formula  space group  case  method  remark  result
InGaZnO4  P2/m  Co on Ga's site, Ga and Zn ordered in rows, charge 0, spin 2, about Cs symmetry, nucleus: Ga with 5 O at 1.88 to 2.10 Å, 3.08 Å from the atom with the most spin  PBEsol on HSE06 geometries  the isotropic part lacks core polarization  isotropic ⁶⁹Ga hyperfine coupling a -13.5 MHz; axial ⁶⁹Ga hyperfine coupling b (A∥ = a + 2b) 0.41 MHz
α-cristobalite SiO2(101) with 4.9 single silanols per nm²  -  Hf atom (bonded to 4 O, and to O of the surface) of intact adsorbed Hf(OEt)4, coverage 0.61 per nm²  r²SCAN ΔSCF on r²SCAN+rVV10 geometries  not checked against measurements; at best metastable, as a reacted form is lower; less sure for a transition metal in a compound  core-level Hf 4f7/2 binding-energy shift (relative to Hf bonded to 4 O in gaseous Hf(OEt)4) 0.17 eV; initial-state part of the Hf 4f7/2 shift (relative to Hf bonded to 4 O in gaseous Hf(OEt)4) 0.77 eV; final-state (screening) part of the Hf 4f7/2 shift (relative to Hf bonded to 4 O in gaseous Hf(OEt)4) -0.60 eV